Computed values

* amorphous mixed oxide of indium, gallium and zinc in the atomic proportions 4:2:3, O atom (bonded to 3 In and 1 Zn; 3.19 Å from the defect) at interstitial H (charge -1; as H on metal; nearest metals Zn at 1.7 Å, Zn at 1.8 Å, In at 2.4 Å, In at 3.2 Å and Ga at 3.2 Å): HSE06 on r2SCAN geometries (remark: such values missed their lab check; a learned potential made the glass; usually not the lowest form at this charge; includes a lasting rearrangement of the glass) C_Q(¹⁷O) 2.70 MHz
* clean CoSi2(111) with the surface stacking sequence Si/Co/Si, surface Co atom (bonded to 7 Si, and to C of the adsorbate; 0.3 Å below the adsorbate-free surface's top heavy atom) beside intact adsorbed CO, adsorbed at an areal density of 0.91/nm²: r2SCAN+rVV10 Co-Si bond length (min) 2.30 Å, largest bond length d(Co–Si) 2.56 Å, Co(surface)-C(adsorbate) bond distance 1.74 Å
* a free-standing (011) film of 12 cation layers cut from polar orthorhombic (Pca21) ZrO2, polar axis c, 1×2 cell, with 1 × (O²⁻ added on the positive face and O²⁻ taken off on the negative face) per 76 Å² cell: r2SCAN+rVV10 (remark: not checked against measurements) CN_eff (cation layer 1 from the polarization's positive face) 5.1, CN_eff (cation layer 2 from the polarization's positive face) 6.7, CN_eff (cation layer 3 from the polarization's positive face) 6.9, CN_eff (cation layer 4 from the polarization's positive face) 6.8, CN_eff (cation layer 5 from the polarization's positive face) 6.8, CN_eff (cation layer 6 from the polarization's positive face) 6.8
* the gas-phase reaction SiH3I → SiH2I + H: a collision-limit estimate on CCSD(T)//PBE0-D3(BJ) with Lindemann falloff (remark: not checked against measurements) log10 of the upper-bound rate coefficient in s⁻¹ (300 °C, 100 Pa N2 buffer gas) -20.0
* OH-terminated amorphous Ta2O5 (4.7 OH nm⁻²), reaction Ru(tmm)(CO)3 → Ru(tmm)(CO)2* + CO (Ru(tmm)(CO)3 = tricarbonyl(trimethylenemethane)ruthenium) at a full inhibitor layer of ethanol (bound by EtOH + OH* → C2H5O* + H2O; 4.7 per nm²), less one molecule per cell,, 1.27 nm² periodic slab model: HSE06-D3(BJ)//r2SCAN+rVV10 (remark: not checked against measurements; a higher saddle may lie on the way; from a constrained structure, not a true saddle; one patch of a glass that a learned potential made; the constraint may raise the top; the slab has a lower form) apparent barrier (transition state vs. separated reactants) 2.92 eV, E_TS − E_IS, with the adsorbed state as initial state (IS) 3.64 eV, ΔE‡ shift of the TS level by the inhibitor (inhibited − uninhibited, best site on each) 2.28 eV
* aqueous [Cu(CH2N5)(H2O)5]⁺, octahedral, doublet, ligand bound by 1 ring N; ligand, in any protonation state: 5-aminotetrazolate: ωB97M-V/SMD//B3LYP-D4 with 12 explicit outer waters (remark: a structure keeps a stray imaginary mode) intrinsic atomic orbital charge summed over the explicit outer waters 0.33 e
* gas-phase dissociative electron attachment e⁻ + Mo(NtBu)Me2 → MoMe2 + NtBu⁻: B2GP-PLYP-D3(BJ)//ωB97X-D3(BJ) (remark: not checked against measurements) thermochemical reaction threshold ΔE(0 K) 4.56 eV
* AlH2(CH3) adsorbed on Al-terminated Al3Ta(110): RPBE//rev-vdW-DF2 (remark: the same calculation in rev-vdW-DF2 missed its lab check on binding energies) G_ads (harmonic), 10 Pa, 200 °C -0.34 eV, G_ads (harmonic), 10 Pa, 300 °C -0.07 eV, G_ads (harmonic), 10 Pa, 400 °C 0.19 eV
* Cl loss from SiBrCl2* to give SiBrCl* and Cl* on Si-terminated C49-TiSi2(021) (a axis shortest, b axis longest): harmonic transition-state theory on r2SCAN+rVV10//rev-vdW-DF2 (remark: the same calculation in rev-vdW-DF2 missed its lab check on barriers; the saddle has no imaginary mode on a rigid slab; the barrier may be too low, as DFT didn't follow the whole path) log10(k_1/s⁻¹), forward step, T = 200 °C 6.3, log10(k_1/s⁻¹), forward step, T = 300 °C 7.3, log10(k_1/s⁻¹), forward step, T = 400 °C 8.1, log10 of the reverse rate coefficient in s⁻¹ per surface site at 300 °C, for unit coverages of the reacting species 1.4
* metal-ferroelectric-metal stack of (111)-oriented Pca2_1 Hf0.5Zr0.5O2 and Ag(111) electrodes at zero bias, 6 cation planes thick, ordered alloy, fcc Ag strained to fit the film, abrupt single-domain model, polarization counted from cubic fluorite, at the interface that the polarization points toward: r2SCAN+rVV10 (remark: not checked against measurements; the electrode is strained by up to 6.6%; an electrode reconstructed) areal density of Hf(film)–Ag(electrode) contacts 6.6 per nm², d_min(Hf_film–Ag_electrode) 3.12 Å, interatomic distance averaged over Hf(film)···Ag(electrode) contacts 3.22 Å
* hydroxylated (001) surface of anatase TiO2 with 4.7 terminal OH groups per nm², surface O atom (bonded to Ti; accepting an H bond from N, accepting an H bond from O; 0.2 Å below the adsorbate-free surface's top heavy atom) beside reacted SiMe2(NMe2)2 (turned into C6H19N2Si (with H from the slab, with no bond to the surface)), adsorbed at an areal density of 0.78/nm²: r2SCAN on r2SCAN+rVV10 geometries (remark: the real surface's full reconstruction is left out; other products may be lower) ground-state partial charge on O from Bader analysis -1.09 e, final-state partial charge on O from Bader analysis, including the charge of the core hole -0.68 e
* Pca2₁ HfO2 with 6.25% Mn on cation sites, compensated by vacancies on 3.12% of O sites, zero external stress, random alloy modelled by one Hf30Mn2O62 SQS: r2SCAN+rVV10 effective coordination number of manganese 5.5, d_mean(Mn), bond length 2.164 Å, effective coordination number of hafnium 6.6, d_mean(Hf), bond length 2.124 Å, effective coordination number of oxygen 3.4, d_mean(O), bond length 2.125 Å